We ran GGA-PBEsol on hexagonal Zr4GeC2S in P-6m2 and found that its wavenumber of the lowest-lying optical phonon at the Brillouin zone centre (negative if imaginary) is 93.49 cm⁻¹.